DFT results

With r2SCAN+rVV10, we obtain for BaPdAs in I4₁md, no. 109 a barium 5d density of states at the Fermi energy per eV per barium atom of 0.28, a palladium 4d density of states at the Fermi energy per eV per palladium atom of 0.43, an arsenic 4s density of states at the Fermi energy per eV per arsenic atom of 0.013 and an arsenic 4p density of states at the Fermi energy per eV per arsenic atom of 0.79.
With r2SCAN meta-GGA, we obtain for CrMnRhGa in F4̄3m, no. 216 a chromium 3d density of states at the Fermi energy per eV per chromium atom of 0.62, a manganese 3d density of states at the Fermi energy per eV per manganese atom of 0.18, a rhodium 4d density of states at the Fermi energy per eV per rhodium atom of 0.26, a gallium 4s density of states at the Fermi energy per eV per gallium atom of 0.028 and a gallium 4p density of states at the Fermi energy per eV per gallium atom of 0.25.
With r2SCAN meta-GGA, we obtain for In in Fddd, no. 70 an indium 5s density of states at the Fermi energy per eV per indium atom of 0.12 and an indium 5p density of states at the Fermi energy per eV per indium atom of 0.28.
With r2SCAN meta-GGA, we obtain for Ti₄Co₃Ni in R3̄m, no. 166 a titanium 3d density of states at the Fermi energy per eV per titanium atom of 0.72, a cobalt 3d density of states at the Fermi energy per eV per cobalt atom of 0.23 and a nickel 3d density of states at the Fermi energy per eV per nickel atom of 0.44.
Calculations on Ca3Y3Pd4 in Amm2 with r2SCAN meta-GGA yield a calcium 3d density of states at the Fermi energy per eV per calcium atom of 0.47, an yttrium 4d density of states at the Fermi energy per eV per yttrium atom of 0.97 and a palladium 4d density of states at the Fermi energy per eV per palladium atom of 0.11.
Calculations on Y₄As₃ in R3̄m, no. 166 with r2SCAN+rVV10 yield an yttrium 4d density of states at the Fermi energy per eV per yttrium atom of 0.68, an arsenic 4s density of states at the Fermi energy per eV per arsenic atom of 0.002 and an arsenic 4p density of states at the Fermi energy per eV per arsenic atom of 0.049.
With r2SCAN meta-GGA, we obtain for La₅ScIn₆ in Immm, no. 71 a lanthanum 5d density of states at the Fermi energy per eV per lanthanum atom of 0.63, a lanthanum 4f density of states at the Fermi energy per eV per lanthanum atom of 0.067, a scandium 3d density of states at the Fermi energy per eV per scandium atom of 0.67, an indium 5s density of states at the Fermi energy per eV per indium atom of 0.033 and an indium 5p density of states at the Fermi energy per eV per indium atom of 0.22.
With r2SCAN meta-GGA, we obtain for Ta₆CrRu₅ in Cmmm, no. 65 a tantalum 5d density of states at the Fermi energy per eV per tantalum atom of 0.85, a chromium 3d density of states at the Fermi energy per eV per chromium atom of 0.34 and a ruthenium 4d density of states at the Fermi energy per eV per ruthenium atom of 0.85.
Calculations on Sc6Rh5Ir in Cmmm with r2SCAN meta-GGA yield a scandium 3d density of states at the Fermi energy per eV per scandium atom of 0.17, a rhodium 4d density of states at the Fermi energy per eV per rhodium atom of 0.23 and an iridium 5d density of states at the Fermi energy per eV per iridium atom of 0.18.
With r2SCAN meta-GGA, we obtain for Y₃AuZn₃ in Imm2, no. 44 an yttrium 4d density of states at the Fermi energy per eV per yttrium atom of 1.12, a gold 5d density of states at the Fermi energy per eV per gold atom of 0.069 and a zinc 3d density of states at the Fermi energy per eV per zinc atom of 0.012.
With r2SCAN meta-GGA, we obtain for Rh₃SbTe in Pmc2₁, no. 26 a rhodium 4d density of states at the Fermi energy per eV per rhodium atom of 0.57, an antimony 5s density of states at the Fermi energy per eV per antimony atom of 0.053, an antimony 5p density of states at the Fermi energy per eV per antimony atom of 0.25, a tellurium 5s density of states at the Fermi energy per eV per tellurium atom of 0.054 and a tellurium 5p density of states at the Fermi energy per eV per tellurium atom of 0.30.
Calculations on LaNiIrAs₂ in P4/nmm, no. 129 with r2SCAN meta-GGA yield a lanthanum 5d density of states at the Fermi energy per eV per lanthanum atom of 0.40, a lanthanum 4f density of states at the Fermi energy per eV per lanthanum atom of 0.11, a nickel 3d density of states at the Fermi energy per eV per nickel atom of 0.70, an iridium 5d density of states at the Fermi energy per eV per iridium atom of 0.36, an arsenic 4s density of states at the Fermi energy per eV per arsenic atom of 0.037 and an arsenic 4p density of states at the Fermi energy per eV per arsenic atom of 0.28.